Hf-substituted anatase TiO2 (6 Hf on Ti sites per 8 formula units), SG C2/m, 1 SQS cell, unstressed, ideal-anatase axes a ≤ b | DFT (PBEsol) (remark: the same calculation in PBEsol on the r2SCAN+rVV10 structure missed its lab check) | ε_∞,aa: 4.78 | ε^∞_bb: 4.74 | optical dielectric constant along the c axis: 4.51
CH3OH(a) → CH2OH(a) + H(a) on the Mo(110) surface with a preadsorbed fluorine density of 10.7 atoms/nm², simulation cell of 1.12 nm² in the surface plane | harmonic transition-state theory on r2SCAN+rVV10//rev-vdW-DF2 (remark: the same calculation in rev-vdW-DF2 missed its lab check on clean surfaces' barriers; the layer rearranges into a higher form than its reference, and a lower one may exist; the layer has a lower arrangement that the search missed; the barrier may be too high, as the path starts above the reactants' lowest state; counts from the reactant's rearranged layer; the top may be too high, as its layer is in a higher form than the reactant's) | log10 k_b (s⁻¹ per site, unit coverages) at 300 °C: 5.0
the gas-phase dissociative ionization e⁻ + IrCp(N2) → Ir(N2) + Cp⁺ + 2 e⁻ | PBE0-D3(BJ)//ωB97X-D3(BJ) (remark: not checked against measurements) | thermodynamic threshold (T = 0 K): 11.79 eV
substrate-free Hf0.5Zr0.5O2 film 6 cation layers thick, cut parallel to the (001) plane of the monoclinic P21/c crystal, Hf/Zr alternating plane by plane, 1×2 in-plane cell, unpassivated | r2SCAN+rVV10 (remark: this method missed its lab check) | relative change in interlayer spacing from the bulk value for cation layers 1 and 2 (layer 1 at the surface, mean of the two faces): 0.8 % | relative change in interlayer spacing from the bulk value for cation layers 2 and 3 (layer 1 at the surface, mean of the two faces): 1.0 % | relative change in interlayer spacing from the bulk value for cation layers 3 and 4 (layer 1 at the surface, mean of the two faces): 1.0 %